DFT results

At the HSE06 on r2SCAN geometries level, a Zn atom (bonded to 5 O; 3.66 Å from the defect) at an O vacancy holding one H (charge +1; as H on metal; the missing O was bonded to 1 In, 1 Ga and 1 Zn; nearest metals Ga at 1.7 Å, Zn at 1.8 Å, In at 2.3 Å, Zn at 3.4 Å and In at 3.5 Å) in amorphous multicomponent oxide with In, Ga and Zn cations in a mole ratio of 5:1:3 (remark: such values missed their lab check; a learned potential made the glass) shows a ⁶⁷Zn quadrupolar coupling constant C_Q of 20.8 MHz.

At the LAK on r2SCAN geometries level, a Zn atom (bonded to 4 O; 2.93 Å from the defect) at an O vacancy holding one H (charge +1; as H on metal; the missing O was bonded to 2 In and 2 Zn; nearest metals Zn at 2.0 Å, In at 2.1 Å, Zn at 2.1 Å, In at 2.5 Å and Zn at 2.9 Å) in amorphous In-Zn mixed oxide with a molar In-to-Zn ratio of 1:2 (remark: such values missed their lab check; a learned potential made the glass) shows a ⁶⁷Zn quadrupolar coupling constant C_Q of 21.7 MHz.

At the r²SCAN level, a Zn atom (bonded to 4 O; 3.85 Å from the defect) at an O vacancy with one H 3.5 Å away (charge -1; as H on metal; the missing O was bonded to 1 In, 1 Ga and 1 Zn; the metals nearest to the vacant site are Zn at 1.7 Å, In at 1.9 Å, In at 2.4 Å, Zn at 3.3 Å and In at 3.4 Å) in amorphous multicomponent oxide with In, Ga and Zn cations in a mole ratio of 2:1:2 (remark: such values missed their lab check; a learned potential made the glass; it may ionize in a larger cell; metals trap two of the electrons, and in HSE06 such forms are almost never as stable as charge +1) shows a ⁶⁷Zn quadrupolar coupling constant C_Q of -17.2 MHz and an asymmetry parameter of the nuclear quadrupole interaction of 0.51.

At the HSE06 on r2SCAN geometries level, a Zn atom (neighbours O at 1.86, 1.90, 1.99 and 2.21 Å; nearest metal Zn at 2.68 Å; 2.4 Å from the defect) at interstitial H (charge +1; as a hydroxyl; nearest metals Zn at 2.4 Å, Zn at 2.4 Å, Zn at 2.4 Å, Zn at 2.7 Å and Ga at 2.7 Å) in amorphous Ga-Zn mixed oxide with a molar Ga-to-Zn ratio of 1:1 (remark: such values missed their lab check; a learned potential made the glass) shows a ⁶⁷Zn quadrupolar coupling constant C_Q of 33.4 MHz and an asymmetry parameter of the nuclear quadrupole interaction of 0.48.

At the LAK on r2SCAN geometries level, a Zn atom (with a share of the trapped electrons; neighbours O at 1.98, 1.99 and 2.04 Å; nearest metal In at 2.57 Å; 1.54 Å from the defect) at an O vacancy (charge 0; the missing O was bonded to 2 In and 2 Zn; nearest metals Zn at 1.5 Å, In at 1.9 Å, In at 2.3 Å, Zn at 2.3 Å and Zn at 3.5 Å) in amorphous In-Ga-Zn oxide (In:Ga:Zn = 3:1:1) (remark: such values missed their lab check; a learned potential made the glass; it may ionize in a larger cell) shows a ⁶⁷Zn quadrupolar coupling constant C_Q of -11.0 MHz and an asymmetry parameter of the nuclear quadrupole interaction of 0.68.

According to LAK on r2SCAN geometries, a Zn atom (bonded to 5 O; 3.53 Å from the defect) at an O vacancy holding one H (charge +1; as H on metal; the missing O was bonded to 2 In and 2 Zn; nearest metals Zn at 1.9 Å, In at 2.0 Å, Zn at 2.3 Å, In at 2.4 Å and Ga at 3.4 Å) in amorphous InGaZnO4 quenched at 3 K/ps (remark: such values missed their lab check; a learned potential made the glass) has a ⁶⁷Zn quadrupolar coupling constant C_Q of 18.1 MHz.

According to r²SCAN, a Zn atom (bonded to 4 O; 3.88 Å from the defect) at an O vacancy with one H 2.8 Å away (charge -1; as H on metal; the missing O was bonded to 1 In, 1 Ga and 2 Zn; the metals nearest to the vacant site are Ga at 1.5 Å, In at 1.8 Å, Zn at 2.7 Å, Zn at 2.9 Å and Zn at 3.0 Å) in amorphous multicomponent oxide with In, Ga and Zn cations in a mole ratio of 3:1:2 (remark: such values missed their lab check; a learned potential made the glass; it may ionize in a larger cell; metals trap two of the electrons, and in HSE06 such forms are almost never as stable as charge +1) has a ⁶⁷Zn quadrupolar coupling constant C_Q of 15.0 MHz and an asymmetry parameter of the nuclear quadrupole interaction of 0.85.

According to HSE06 on r2SCAN geometries, a Zn atom (bonded to 4 O; 2.50 Å from the defect) at interstitial H (charge -1; as a hydroxyl; nearest metals Ga at 2.5 Å, Zn at 2.5 Å, Zn at 2.5 Å, Ga at 3.0 Å and Ga at 3.0 Å) in amorphous Ga-Zn mixed oxide with a molar Ga-to-Zn ratio of 2:1 (remark: such values missed their lab check; a learned potential made the glass; metals trap two of the electrons; includes a lasting rearrangement of the glass) has a ⁶⁷Zn quadrupolar coupling constant C_Q of -22.1 MHz.

According to HSE06 on r2SCAN geometries, a Zn atom (bonded to 4 O at 1.94 to 2.00 Å) (the highest in coupling of 3 such) in amorphous Ga-Zn mixed oxide with a molar Ga-to-Zn ratio of 1:5 (non-defective cell, melt-quench realization 7) (remark: such values missed their lab check; a learned potential made the glass) has a ⁶⁷Zn quadrupolar coupling constant C_Q of 10.2 MHz.

At the HSE06 on r2SCAN geometries level, a Zn atom (bonded to 4 O; 2.79 Å from the defect) at an O vacancy holding two H (charge +2; as one H on metal and a hydroxyl; the missing O was bonded to 4 Zn; nearest metals Zn at 1.7 Å, Zn at 2.0 Å, Zn at 2.2 Å, Zn at 2.6 Å and In at 3.1 Å) in amorphous In-Zn mixed oxide with a molar In-to-Zn ratio of 1:5 (remark: such values missed their lab check; a learned potential made the glass; includes a lasting rearrangement of the glass) shows a ⁶⁷Zn quadrupolar coupling constant C_Q of 18.3 MHz.

At the HSE06 on r2SCAN geometries level, a Zn atom (with a share of the trapped electrons; neighbours O at 1.92, 2.03 and 2.11 Å; nearest metal In at 2.49 Å; 4.28 Å from the defect) at interstitial H (charge -1; as a hydroxyl; nearest metals In at 2.3 Å, In at 2.5 Å, Zn at 2.5 Å, Zn at 2.6 Å and Zn at 2.7 Å) in amorphous multicomponent oxide with In, Ga and Zn cations in a mole ratio of 2:1:3 (remark: such values missed their lab check; a learned potential made the glass; metals trap two of the electrons, and in HSE06 such forms are almost never as stable as charge +1) shows a ⁶⁷Zn quadrupolar coupling constant C_Q of -27.1 MHz and an asymmetry parameter of the nuclear quadrupole interaction of 0.43.

According to r²SCAN, a Zn atom (bonded to 4 O; 3.80 Å from the defect) at an O vacancy holding two H (charge +2; as one H on metal and a hydroxyl; the missing O was bonded to 3 Ga; nearest metals Ga at 1.5 Å, Zn at 2.9 Å, Ga at 3.0 Å, Ga at 3.0 Å and Ga at 3.0 Å) in amorphous multicomponent oxide with In, Ga and Zn cations in a mole ratio of 1:4:1 (remark: such values missed their lab check; a learned potential made the glass; includes a lasting rearrangement of the glass) has a ⁶⁷Zn quadrupolar coupling constant C_Q of -20.9 MHz and an asymmetry parameter of the nuclear quadrupole interaction of 0.15.

According to HSE06 on r2SCAN geometries, a Zn atom (bonded to 4 O; 3.04 Å from the defect) at interstitial H (charge -1; as a hydroxyl; nearest metals Ga at 2.5 Å, In at 2.6 Å, Zn at 2.6 Å, Zn at 3.0 Å and In at 3.1 Å) in amorphous multicomponent oxide with In, Ga and Zn cations in a mole ratio of 3:2:1 (remark: such values missed their lab check; a learned potential made the glass; it may ionize in a larger cell; metals trap two of the electrons, and in HSE06 such forms are almost never as stable as charge +1; includes a lasting rearrangement of the glass) has a ⁶⁷Zn quadrupolar coupling constant C_Q of 25.6 MHz.

At the HSE06 on r2SCAN geometries level, a Zn atom (bonded to 4 O; 3.68 Å from the defect) at interstitial H (charge -1; as a hydroxyl; nearest metals Zn at 2.6 Å, Zn at 2.6 Å, Zn at 2.6 Å, Ga at 2.6 Å and Zn at 2.8 Å) in amorphous In-Ga-Zn oxide (In:Ga:Zn = 1:3:6) (remark: such values missed their lab check; a learned potential made the glass; it may ionize in a larger cell; metals trap two of the electrons, and in HSE06 such forms are almost never as stable as charge +1; includes a lasting rearrangement of the glass) shows a ⁶⁷Zn quadrupolar coupling constant C_Q of 16.2 MHz.

At the LAK on r2SCAN geometries level, a Zn atom (bonded to 4 O; 2.28 Å from the defect) at interstitial H (charge -1; as a hydroxyl; nearest metals Zn at 2.3 Å, Ga at 2.6 Å, In at 2.7 Å, In at 2.7 Å and In at 2.8 Å) in amorphous In-Ga-Zn oxide (In:Ga:Zn = 1:2:1) (remark: such values missed their lab check; a learned potential made the glass; metals trap two of the electrons, and in HSE06 such forms are almost never as stable as charge +1; includes a lasting rearrangement of the glass) shows a ⁶⁷Zn quadrupolar coupling constant C_Q of 16.5 MHz.

According to HSE06 on r2SCAN geometries, a Zn atom (bonded to 4 O; 3.91 Å from the defect) at interstitial H (charge +1; as a hydroxyl; nearest metals Ga at 2.6 Å, In at 2.7 Å, In at 2.8 Å, In at 2.9 Å and Zn at 3.3 Å) in amorphous multicomponent oxide with In, Ga and Zn cations in a mole ratio of 5:1:6 (remark: such values missed their lab check; a learned potential made the glass) has a ⁶⁷Zn quadrupolar coupling constant C_Q of 19.5 MHz.

According to HSE06 on r2SCAN geometries, a Zn atom (bonded to 4 O at 1.93 to 1.98 Å) in amorphous multicomponent oxide with In, Ga and Zn cations in a mole ratio of 1:1:4 (non-defective cell, melt-quench realization 6) (remark: such values missed their lab check; a learned potential made the glass) has a ⁶⁷Zn quadrupolar coupling constant C_Q of 11.7 MHz.

According to r²SCAN, a Zn atom (bonded to 4 O at 1.91 to 2.02 Å) in amorphous Ga-Zn oxide (Ga:Zn = 1:2) (defect-free, quenched sample 6) (remark: such values missed their lab check; a learned potential made the glass) has a ⁶⁷Zn quadrupolar coupling constant C_Q of 15.6 MHz and an asymmetry parameter of the nuclear quadrupole interaction of 0.68.

At the HSE06 on r2SCAN geometries level, a Zn atom (bonded to 4 O; 3.16 Å from the defect) at interstitial H (charge +1; as a hydroxyl; nearest metals Zn at 2.4 Å, Zn at 2.5 Å, Zn at 2.5 Å, In at 2.8 Å and Zn at 2.9 Å) in amorphous In-Zn mixed oxide with a molar In-to-Zn ratio of 2:1 (remark: such values missed their lab check; a learned potential made the glass) shows a ⁶⁷Zn quadrupolar coupling constant C_Q of 26.0 MHz.

At the LAK on r2SCAN geometries level, a Zn atom (bonded to 5 O; to 4 O without the defect; 3.88 Å from the defect) at interstitial H (charge +1; as a hydroxyl; nearest metals In at 2.6 Å, In at 2.7 Å, In at 2.8 Å, Zn at 3.0 Å and In at 3.1 Å) in amorphous In-Zn mixed oxide with a molar In-to-Zn ratio of 1:1 (remark: such values missed their lab check; a learned potential made the glass) shows a ⁶⁷Zn quadrupolar coupling constant C_Q of 22.8 MHz.

According to HSE06 on r2SCAN geometries, a Zn atom (with a share of the trapped electrons; neighbours O at 1.88, 1.91 and 1.94 Å; nearest metal Zn at 2.80 Å; 2.42 Å from the defect) at an O vacancy (charge 0; the missing O was bonded to 2 In and 2 Zn; nearest metals Zn at 1.8 Å, In at 2.2 Å, In at 2.2 Å, Zn at 2.4 Å and Zn at 3.1 Å) in amorphous In-Zn mixed oxide with a molar In-to-Zn ratio of 1:3 (remark: such values missed their lab check; a learned potential made the glass; it may ionize in a larger cell) has a ⁶⁷Zn quadrupolar coupling constant C_Q of 46.2 MHz and an asymmetry parameter of the nuclear quadrupole interaction of 0.50.